Compound & Symmetry & Functional & Result \\
\hline
NaSbSeS & R3m, no. 160 & DFT (r2SCAN) & ΔEf -0.7 eV per atom \\
ZrCu₃Te₄ & P4̄3m, no. 215 & r2SCAN+rVV10 & theoretical band-gap energy 0.0 eV \\
AuZrMg & P6₃/mmc, no. 194 & DFT (r2SCAN) & Zr 4d PDOS at EF (states/eV/Zr atom) 1.26; Au 5d PDOS at EF (states/eV/Au atom) 0.11 \\
Zn₅Au₂Ba & Immm, no. 71 & DFT (r2SCAN) & ρλ figure of merit along the worst transport axis 17.1 ×10⁻¹⁶ Ω m² \\
YBa₂PoO₆ & R3̄, no. 148 & DFT (r2SCAN) & ΔEf -2.6 eV per atom \\
Ba₂SiO₄ & P2₁/m, no. 11 & DFT (r2SCAN) & ratio of bulk modulus to shear modulus 2.08; longitudinal speed of sound 3.62 km s⁻¹; shear sound velocity 1.96 km s⁻¹; average elastic wave velocity vm 2.19 km s⁻¹; θD 250 K; κ_min 0.62 W/(m K) \\
Rh₂SiSb & Pmc2₁, no. 26 & DFT (r2SCAN) & ρλ figure of merit along the worst transport axis 54.1 ×10⁻¹⁶ Ω m² \\
Ru₃Bi₃O₁₁ & Pn3̄, no. 201 & hybrid DFT (HSE06) & theoretical band-gap energy 0.3 eV \\
Zn₃AgSr₂ & Cm, no. 8 & DFT (r2SCAN) & minimum Zn–Zn interatomic distance 2.70 Å; closest Ag–Zn contact distance 2.77 Å; closest Sr–Zn contact distance 3.22 Å; closest Sr–Ag contact distance 3.24 Å \\
VInZnF₆ & C2, no. 5 & hybrid DFT (HSE06) & theoretical band-gap energy 3.2 eV \\
YScTe2 & R3m & r2SCAN+rVV10 & 4d orbital population per Y atom (occupied states) 2.3; normalized first moment of the occupied Y 4d projected density of states about EF -2.91 eV; 3d orbital population per Sc atom (occupied states) 1.9; normalized first moment of the occupied Sc 3d projected density of states about EF -2.95 eV; 5s orbital population per Te atom (occupied states) 1.7; normalized first moment of the occupied Te 5s projected density of states about EF -12.75 eV \\
AlGaNiLa & R3m, no. 160 & DFT (r2SCAN) & closest Ni–Al contact distance 2.44 Å; closest Ni–Ga contact distance 2.46 Å; closest La–Ga contact distance 3.19 Å \\